First-principles data

## aqueous conversion of [MoCl3(OH)2(H2O)]⁻ (octahedral, triplet) to [MoOCl3(H2O)2]⁻ (octahedral, singlet), balanced with H2O(l)
ωB97M-V/SMD//B3LYP-D4 with no outer waters results
remark: not checked against measurements
standard ΔG at 25 °C: 5.5 kJ/mol

## aqueous conversion of [Fe(C4H4O6)(H2O)3] (octahedral, quintet, ligand bound by 1 alcohol OH and 2 carboxyl O, protonated at alcohol O and coordinated alcohol O) to [Fe(C4H4O6)(H2O)5] (octahedral, quintet, ligand bound by 1 carboxyl O, protonated at alcohol O ×2), balanced by liquid water; ligand, in any protonation state: L-tartrate
ωB97M-V/SMD//B3LYP-D4 with 12 explicit outer waters and a learned potential's vibrations results
remark: not checked against measurements; unsure by about 10 kJ/mol
standard ΔG at 25 °C: 8.0 kJ/mol

## aqueous conversion of [Fe(NH3)3(OH)(H2O)]⁺ (trigonal bipyramidal, quintet) to [Fe(NH3)3(OH)]⁺ (tetrahedral, quintet), balanced with H2O(l)
ωB97M-V/SMD//B3LYP-D4 with no outer waters results
remark: not checked against measurements
standard ΔG at 25 °C: 2.6 kJ/mol

## aqueous conversion of [ZrF4(H2O)4] (dodecahedral, singlet) to [ZrF4(H2O)3] (capped octahedral, singlet), balanced with H2O(l)
ωB97M-V/SMD//B3LYP-D4 with no outer waters results
remark: not checked against measurements
standard ΔG at 25 °C: 0.6 kJ/mol

## formation of trigonal bipyramidal [TiBr(OH)3(H2O)] (singlet) from distorted octahedral [TiBr(OH)3(H2O)2] (singlet) in water, balanced with H2O(l)
LC-ωPBE-D3(BJ)/SMD//B3LYP-D4 with no outer waters results
remark: not checked against measurements
standard ΔG at 25 °C: 7.3 kJ/mol

## aqueous conversion of [NbO(O2)(OH)(H2O)3] (distorted pentagonal bipyramidal, singlet, ligand bound by 2 O) to [Nb(O2)(OH)3(H2O)] (trigonal prismatic, singlet, ligand bound by 2 O), balanced by liquid water; ligand, in any protonation state: peroxide
LC-ωPBE-D3(BJ)/SMD//B3LYP-D4 with no outer waters results
remark: not checked against measurements
standard ΔG at 25 °C: -9.5 kJ/mol

## the aqueous conversion of [CaF(H2O)7]⁺ (dodecahedral, singlet) to [CaF(H2O)6]⁺ (pentagonal bipyramidal, singlet), balanced by liquid water
r2SCAN-D4/SMD//B3LYP-D4 with no outer waters results
remark: not checked against measurements
standard ΔG at 25 °C: 1.5 kJ/mol

## aqueous conversion of [VOF4(H2O)]⁻ (distorted octahedral, singlet) to [VOF4]⁻ (square pyramidal, singlet), balanced with H2O(l)
PBE0-D3(BJ)/SMD//B3LYP-D4 with no outer waters results
remark: not checked against measurements
standard ΔG at 25 °C: -11.9 kJ/mol

## aqueous conversion of [Co(C3H2O4)(OH)(H2O)3]⁻ (octahedral, quartet, ligand bound by 2 carboxyl O) to [Co(C3H2O4)(OH)(H2O)]⁻ (tetrahedral, quartet, ligand bound by 2 carboxyl O), balanced by liquid water; ligand, in any protonation state: malonate
ωB97M-V/SMD//B3LYP-D4 with no outer waters results
remark: not checked against measurements
standard ΔG at 25 °C: -11.4 kJ/mol

## aqueous conversion of [In(NH3)5(H2O)]³⁺ (octahedral, singlet) to [In(NH3)5]³⁺ (trigonal bipyramidal, singlet), balanced with H2O(l)
LC-ωPBE-D3(BJ)/SMD//B3LYP-D4 with no outer waters results
remark: not checked against measurements
standard ΔG at 25 °C: 11.7 kJ/mol

## the aqueous conversion of [SbF3(H2O)2] (roughly square pyramidal, singlet) to [SbF3(H2O)] (seesaw, singlet), balanced by liquid water
ωB97M-V/SMD//B3LYP-D4 with no outer waters results
remark: not checked against measurements
standard ΔG at 25 °C: -6.7 kJ/mol

## aqueous conversion of [Zn(HO2)2(H2O)3] (trigonal bipyramidal, singlet, ligand bound by 2 O, protonated at O ×2) to [Zn(HO2)(H2O2)(OH)(H2O)2] (trigonal bipyramidal, singlet, ligand bound by 1 O and 1 OH, protonated at O ×2 and coordinated O), balanced by liquid water; ligand, in any protonation state: peroxide
r2SCAN-D4/SMD//B3LYP-D4 with no outer waters results
remark: not checked against measurements
standard ΔG at 25 °C: -3.9 kJ/mol

## aqueous conversion of [MoO2F2(OH)]⁻ (distorted trigonal bipyramidal, singlet) to [MoO2F2(OH)(H2O)]⁻ (octahedral, singlet), balanced with H2O(l)
PBE0-D3(BJ)/SMD//B3LYP-D4 with no outer waters results
remark: not checked against measurements
standard ΔG at 25 °C: 9.1 kJ/mol

## aqueous conversion of [Co(H2O2)(O2)(H2O)4]⁺ (octahedral, quintet, ligand bound by 1 O and 1 OH, protonated at O and coordinated O) to [Co(HO2)2(H2O)4]⁺ (octahedral, singlet, ligand bound by 2 O, protonated at O ×2), balanced by liquid water; ligand, in any protonation state: peroxide
ωB97M-V/SMD//B3LYP-D4 with no outer waters results
remark: not checked against measurements; a ligand is largely a radical, so the oxidation state is only formal
standard ΔG at 25 °C: 65.5 kJ/mol

## the aqueous conversion of [CuBr(H2O)4]⁺ (square pyramidal, doublet) to [CuBr(H2O)5]⁺ (octahedral, doublet), balanced by liquid water
LC-ωPBE-D3(BJ)/SMD//B3LYP-D4 with no outer waters results
remark: not checked against measurements
standard ΔG at 25 °C: 10.2 kJ/mol

## aqueous conversion of [Zn(H3SiO4)(OH)(H2O)4] (octahedral, singlet, ligand bound by 1 O, protonated at O ×3) to [Zn(H3SiO4)(OH)(H2O)2] (tetrahedral, singlet, ligand bound by 1 O, protonated at O ×3), balanced by liquid water; ligand, in any protonation state: silicate
ωB97M-V/SMD//B3LYP-D4 with no outer waters results
remark: not checked against measurements
standard ΔG at 25 °C: -10.1 kJ/mol

## the aqueous conversion of [Zn(SO4)2(H2O)4]²⁻ (octahedral, singlet, ligand bound by 2 sulfuryl O) to [Zn(SO4)2(H2O)3]²⁻ (square pyramidal, singlet, ligand bound by 2 sulfuryl O), balanced by liquid water; ligand, in any protonation state: sulfate
LC-ωPBE-D3(BJ)/SMD//B3LYP-D4 with no outer waters results
remark: not checked against measurements
standard ΔG at 25 °C: -1.6 kJ/mol

## aqueous conversion of [CoCl(H2O)5]²⁺ (octahedral, singlet) to [CoCl(H2O)5]²⁺ (octahedral, quintet)
ωB97M-V/SMD//B3LYP-D4 with no outer waters results
remark: not checked against measurements
standard ΔG at 25 °C: 34.2 kJ/mol

## aqueous conversion of [Ni(C6H5O3)(H2O)4]⁺ (octahedral, triplet, ligand bound by 1 carbonyl O and 1 phenolic O) to [Ni(C6H5O3)(H2O)5]⁺ (octahedral, triplet, ligand bound by 1 carbonyl O), balanced by liquid water; ligand, in any protonation state: maltolate
ωB97M-V/SMD//B3LYP-D4 with no outer waters results
remark: not checked against measurements
standard ΔG at 25 °C: 35.2 kJ/mol

## aqueous conversion of [Zr(C2H5NO2)(OH)2(H2O)4]²⁺ (distorted dodecahedral, singlet, ligand bound by 2 carboxyl O, protonated at amine N) to [Zr(C2H5NO2)(OH)2(H2O)5]²⁺ (dodecahedral, singlet, ligand bound by 1 carboxyl O, protonated at amine N), balanced by liquid water; ligand, in any protonation state: glycinate
PBE0-D3(BJ)/SMD//B3LYP-D4 with no outer waters results
remark: not checked against measurements
standard ΔG at 25 °C: 14.0 kJ/mol

## aqueous conversion of [Fe(C4H4O5)(H2O)4]⁺ (octahedral, sextet, ligand bound by 1 alcohol O and 1 carboxyl O, protonated at carboxyl O) to [Fe(C4H5O5)(OH)(H2O)3]⁺ (octahedral, sextet, ligand bound by 1 alcohol OH and 1 carboxyl O, protonated at carboxyl O and coordinated alcohol O), balanced by liquid water; ligand, in any protonation state: L-malate
r2SCAN-D4/SMD//B3LYP-D4 with no outer waters results
remark: not checked against measurements
standard ΔG at 25 °C: 20.7 kJ/mol

## aqueous conversion of [Ni(C2H4NO2)(H2O)4]⁺ (octahedral, triplet, ligand bound by 1 O on N and 1 carbonyl O, protonated at amide N) to [Ni(C2H4NO2)(H2O)5]⁺ (octahedral, triplet, ligand bound by 1 carbonyl O, protonated at amide N), balanced by liquid water; ligand, in any protonation state: acetohydroxamate
PBE0-D3(BJ)/SMD//B3LYP-D4 with no outer waters results
remark: not checked against measurements; a structure keeps a stray imaginary mode
standard ΔG at 25 °C: 26.2 kJ/mol

## aqueous conversion of [CrO2F2(H2O)] (trigonal bipyramidal, singlet) to [CrO2F2(H2O)2] (octahedral, singlet), balanced with H2O(l)
ωB97M-V/SMD//B3LYP-D4 with 12 explicit outer waters and a learned potential's vibrations results
remark: not checked against measurements; unsure by about 10 kJ/mol
standard ΔG at 25 °C: 13.0 kJ/mol

## aqueous-phase transformation of octahedral [Ca(NH3)(OH)(H2O)4]⁺ (S = 0) into trigonal bipyramidal [Ca(NH3)(OH)(H2O)3]⁺ (S = 0), balanced with H2O(l)
ωB97M-V/SMD//B3LYP-D4 with no outer waters results
remark: not checked against measurements
standard ΔG at 25 °C: 17.1 kJ/mol

## aqueous conversion of [ZrCl3(OH)2(H2O)]⁻ (octahedral, singlet) to [ZrCl3(OH)2(H2O)2]⁻ (pentagonal bipyramidal, singlet), balanced with H2O(l)
ωB97M-V/SMD//B3LYP-D4 with no outer waters results
remark: not checked against measurements
standard ΔG at 25 °C: 38.2 kJ/mol

## the aqueous conversion of [Y(HO2)2(H2O)5]⁺ (distorted tricapped trigonal prismatic, singlet, ligand bound by 2 O and 2 OH, protonated at coordinated O ×2) to [Y(HO2)2(H2O)6]⁺ (capped square antiprismatic, singlet, ligand bound by 2 O and 1 OH, protonated at O and coordinated O), balanced by liquid water; ligand, in any protonation state: peroxide
LC-ωPBE-D3(BJ)/SMD//B3LYP-D4 with no outer waters results
remark: not checked against measurements
standard ΔG at 25 °C: 18.8 kJ/mol

## aqueous conversion of [Co(NH3)6]²⁺ (octahedral, quartet) to [Co(NH3)6]²⁺ (octahedral, doublet)
PBE0-D3(BJ)/SMD//B3LYP-D4 with no outer waters results
remark: not checked against measurements
standard ΔG at 25 °C: 50.9 kJ/mol

## aqueous conversion of [Hf(C2H3O2)2(OH)2(H2O)2] (pentagonal bipyramidal, singlet, ligand bound by 3 carboxyl O) to [Hf(C2H3O2)2(OH)2(H2O)] (pentagonal bipyramidal, singlet, ligand bound by 4 carboxyl O), balanced by liquid water; ligand, in any protonation state: acetate
ωB97M-V/SMD//B3LYP-D4 with no outer waters results
remark: not checked against measurements
standard ΔG at 25 °C: 2.1 kJ/mol

## aqueous conversion of [Al(C4H2O4)(H2O)4]⁺ (octahedral, singlet, ligand bound by 2 carboxyl O) to [Al(C4H3O4)(OH)(H2O)4]⁺ (octahedral, singlet, ligand bound by 1 carboxyl O, protonated at carboxyl O), balanced by liquid water; ligand, in any protonation state: maleate
PBE0-D3(BJ)/SMD//B3LYP-D4 with no outer waters results
remark: not checked against measurements
standard ΔG at 25 °C: 14.1 kJ/mol

## conversion of singlet octahedral [ZnF2(H2O)4] to singlet trigonal bipyramidal [ZnF2(H2O)3] in aqueous solution, balanced with H2O(l)
r2SCAN-D4/SMD//B3LYP-D4 with no outer waters results
remark: not checked against measurements
standard ΔG at 25 °C: -2.1 kJ/mol

## aqueous conversion of [Ta(C4H3O6)(OH)3]⁻ (distorted octahedral, singlet, ligand bound by 1 alcohol O and 2 carboxyl O, protonated at alcohol O) to [Ta(C4H3O6)(OH)3(H2O)]⁻ (octahedral, singlet, ligand bound by 1 alcohol O and 1 carboxyl O, protonated at alcohol O), balanced by liquid water; ligand, in any protonation state: L-tartrate
LC-ωPBE-D3(BJ)/SMD//B3LYP-D4 with no outer waters results
remark: not checked against measurements
standard ΔG at 25 °C: 22.7 kJ/mol

## the aqueous conversion of [Zn(H2PO4)2(H2O)3] (trigonal bipyramidal, singlet, ligand bound by 2 phosphoryl O, protonated at phosphoryl O ×4) to [Zn(H2PO4)2(H2O)4] (octahedral, singlet, ligand bound by 2 phosphoryl O, protonated at phosphoryl O ×4), balanced by liquid water; ligand, in any protonation state: phosphate
PBE0-D3(BJ)/SMD//B3LYP-D4 with no outer waters results
remark: not checked against measurements
standard ΔG at 25 °C: 8.3 kJ/mol